First-principles data

gaseous Co(CO)4, name: tetracarbonylcobalt
functional: ωB97X-D3(BJ)
shortest Co-C distance (center to ligand): 1.836 Å
longest Co-C distance (center to ligand): 1.849 Å
smallest C-Co-C angle: 99 degrees
largest C-Co-C angle: 118 degrees

gaseous CoMe(CO)4, name: tetracarbonyl(methyl)cobalt
functional: ωB97X-D3(BJ)
shortest Co-C distance (center to ligand): 1.808 Å
longest Co-C distance (center to ligand): 2.038 Å
smallest C-Co-C angle: 84 degrees
largest C-Co-C angle: 180 degrees

gaseous CoCp(C2H4)2
functional: PBE0-D3(BJ)
shortest Co-C distance (centre to ligand): 2.006 Å
longest Co-C distance (centre to ligand): 2.092 Å
intrinsic atomic orbital charge on the central Co: 0.87 e
Bader charge on the central Co: 0.67 e